Simulation summary

formula	space group	system	functional	remark	result
hydroxylated monoclinic HfO2(001), with 7.6 bridging OH per nm², then modified (OH replaced by Br: 3.8 per nm²)	-	recoil ejection of HfBr from the surface, kick along the outward normal to the group HfBr as a whole with ligands that it shared with its neighbours, which has 5 Hf-O and 1 Br-Hf bonds to the surface and whose Hf lies 2.60 Å below the highest atom, 1.06 nm² cell at 0 K	RPBE on r2SCAN geometries	not checked against measurements	energy cost of removing a neutral HfBr group with both fragment and surface held rigid 18.53 eV
Co	P63/mmc	free-standing 0.79 nm thick (0001) film, 4 atomic layers, with 9.6 O atoms/nm² adsorbed in an ordered layer on the top face, 300 K, current along [1-100]	RPBE on rescaled PBEsol geometries	not checked against measurements	width-normalised ballistic conductance for a chemical potential shift of -0.2 eV 9.44 G₀/nm; width-normalised ballistic conductance for a chemical potential shift of -0.1 eV 9.11 G₀/nm; width-normalised ballistic conductance for a chemical potential shift of +0.1 eV 9.51 G₀/nm; width-normalised ballistic conductance for a chemical potential shift of +0.2 eV 10.0 G₀/nm
aqueous cleavage of the Ge-Si bond of Ge(OH)-Si at a corner of a ten-atom cage cut from silicon and capped with H, as on a (111) face, with Si elsewhere (a cluster model of SiGe) by HF	-	3 further explicit waters, etchant at 1 mol/L, direct path with no adduct	PBE0-D3(BJ)/SMD//B3LYP-D4	this method missed its lab check; the change with temperature is unreliable; ωB97M-V's barriers for Ge and SiGe are far above those from measured etch rates	log10 of the per-bond transition state theory rate in s⁻¹ at 80 °C in 1 M etchant -11.4
outward diffusion of N at the Ru(10-11) surface	-	the most weakly bound atom of an adsorbed layer of 10.6 N atoms/nm² (7 per cell), with the others left on the surface, from its most stable site 2.15 to 4.3 Å deep to that up to 2.15 Å deep	RPBE + harmonic transition-state theory on rescaled rev-vdW-DF2 geometries and vibrations	not checked against measurements	rate constant at 200 °C expressed as log₁₀(k/s⁻¹) 5.8; rate constant at 300 °C expressed as log₁₀(k/s⁻¹) 7.1; rate constant at 400 °C expressed as log₁₀(k/s⁻¹) 7.9